Calculations on copper vanadium oxide (Cu<sub>3</sub>VO<sub>6</sub>) (P-1) with r2SCAN yield a largest atomic moment of 0.62 μB, a magnetisation of 0.00 T and a lead of parallel spins over the best other order of -19 meV per magnetic atom.